First-principles data

Compound	Symmetry	Case	Theory	Remark	Result
Ge2Si3	C2/m	Sb substituting for Ge (next to 4 Ge), 1 in 12	PBE+rVV10L	doubtful: it includes the strain energy of another functional's geometry	ΔE<sub>sub</sub> 0.98 eV
ordered HfTa<sub>0.5</sub>Nb<sub>0.5</sub>N<sub>2</sub>	P3m1	neutral hafnium vacancy (V<sub>Hf</sub>) (site 2 of 2), 32-atom cell	r²SCAN	-	average nearest-neighbor outward relaxation at the defect site 0.069 angstrom; max. displacement of host atoms 0.077 angstrom
MgCu2-type CeAl<sub>2</sub>	-	neutral aluminum vacancy (V<sub>Al</sub>), 24-atom cell	GGA-PBEsol	-	average nearest-neighbor outward relaxation at the defect site -0.036 angstrom; max. displacement of host atoms 0.091 angstrom
CrB<sub>4</sub>	Immm	(110) surface plane, 4.9 Å film	GGA-PBEsol	-	work function Φ 5.28 eV
Pt<sub>3</sub>PdSi<sub>4</sub>	Pm	germanium substitutional on silicon (Ge<sub>Si</sub>) (site 3 of 4), 1 in 16	r²SCAN	-	DOS within ~0.4 eV of E<sub>F</sub> 0.229 states/eV per atom
CoRu	R-3m	(11-20) surface, 9.0 Å film	GGA-PBEsol	-	average distance from each atom to its closest neighbor 2.462 angstrom; geometric slab thickness excluding atomic radii 7.587 angstrom; min. internuclear distance 2.400 angstrom
AlInGaPSb2	P21	neutral P vacancy, 24-atom cell, from the pure elements	PET-OMAD-S (machine-learned potential)	-	energy of formation 2.50 eV
NbWCN	P3m1	(11-20) surface plane, 7.3 Å film	r²SCAN	-	average distance from each atom to its closest neighbor 2.109 angstrom; geometric slab thickness excluding atomic radii 5.807 angstrom; min. internuclear distance 2.007 angstrom
HfZr<sub>2</sub>N<sub>3</sub>	P-3m1	(10-10) surface plane, 8.4 Å film	GGA-PBE	-	average distance from each atom to its closest neighbor 2.157 angstrom; geometric slab thickness excluding atomic radii 7.086 angstrom; min. internuclear distance 2.034 angstrom
α-Zr	P63/mmc	Hf substituting for Zr, 1 in 36	rSCAN	-	DOS within ~0.4 eV of E<sub>F</sub> 0.963 states/eV per atom
rock-salt YbS	-	(001) surface plane, 14.1 Å film	r²SCAN	-	work function Φ 2.49 eV
Y<sub>3</sub>Sc<sub>2</sub>Al<sub>2</sub>N<sub>7</sub>	R3m	sulfur substitutional on nitrogen (S<sub>N</sub>) (site 2 of 7), 1 in 21	revPBE	-	calculated widest gap in the density of states around E<sub>F</sub> 0.410 eV; calculated occupied-unoccupied gap 0.000 eV
ordered Hf<sub>0.5</sub>Ti<sub>0.5</sub>O<sub>2</sub>	Pmc2<sub>1</sub>	(110) surface plane, 10.7 Å film	GGA-PBEsol	-	ionisation energy 7.44 eV
MnAs	Pnma	(100) surface plane, 5.4 Å film	GGA-PBE	doubtful: it includes the strain energy of another functional's geometry	E<sub>surf</sub> 1.57 J m⁻²
ordered PdGe<sub>0.5</sub>Si<sub>0.5</sub>	P2<sub>1</sub>	(100) surface plane, 14.8 Å film	PET-MAD-S 1.6 (machine-learned potential)	-	E<sub>surf</sub> 0.73 J m⁻²
HfSnS<sub>2</sub>Se<sub>2</sub>	Cm	-	PET-OMAD-S (machine-learned potential)	-	incompressibility 38 GPa
Si<sub>5</sub>C<sub>3</sub>Ge<sub>2</sub>	C2	-	PET-OMAD-S (machine-learned potential)	-	V/N 13.8 Å3/atom
YCl	R-3m	sheet, 3 layers	PBE+D3(BJ)	-	average distance from each atom to its closest neighbor 2.762 angstrom; z<sub>max</sub> − z<sub>min</sub> of the atomic positions 25.06 angstrom; mean interlayer d-spacing 9.348 angstrom
ordered W<sub>0.375</sub>Mo<sub>0.625</sub>N	Cm	neutral nitrogen vacancy (V<sub>N</sub>) (site 5 of 6), 32-atom cell	r²SCAN	-	DOS within ~0.4 eV of E<sub>F</sub> 0.375 states/eV per atom
MgB<sub>2</sub>TiO<sub>6</sub>	R-3	-	TPSS	doubtful: it includes the strain energy of another functional's geometry	formation energy per atom -2.71 eV per atom
ThGeTe	I4/mmm	(100) surface plane, 4.2 Å film	PET-MAD-S 1.6 (machine-learned potential)	doubtful: the cells may differ in a second way, such as a distortion that only some of them made, so their differences needn't come from the stated change	E<sub>surf</sub> 0.85 J m⁻²
W2Mo	Fmmm	(010) surface, 4.5 Å film	GGA-PBE	-	E<sub>surf</sub> 2.96 J m⁻²
Au<sub>3</sub>Y<sub>3</sub>Se<sub>4</sub>S<sub>2</sub>	R3	-	GGA-PBE	-	ω<sub>max</sub>(Γ) of the simulation cell 279.0 cm-1; formation energy referenced to the P3m1 phases of AuYS<sub>2</sub> and AuYSe<sub>2</sub> -33.73 meV/atom
HfVN2	P-6m2	(11-20) surface, 4.4 Å film	GGA-PBEsol	-	E<sub>surf</sub> 2.40 J m⁻²